Calculated properties

## Mg3CdSSeTe2 [Cm, No. 8]
PET-MAD-S 1.6 (machine-learned potential) results
lowest optical-branch frequency at the BZ center (negative for an imaginary mode): 59.78 1/cm

## TaAgZnIn [P4mm, No. 99], on the lattice of ZrAgZnIn
HSE results
lowest optical-branch frequency at the BZ center (negative for an imaginary mode): 64.38 1/cm

## VNb2W3 [P4/mmm, No. 123]
PET-MAD-S 1.6 (machine-learned potential) results
lowest optical-branch frequency at the BZ center (negative for an imaginary mode): 74.05 1/cm

## Mo2RuIr5Al4 [I4/mmm], -0.8% uniaxial strain along [100]
PET-MAD-S 1.6 (machine-learned potential) results
lowest optical-branch frequency at the BZ center (negative for an imaginary mode): -110.6 1/cm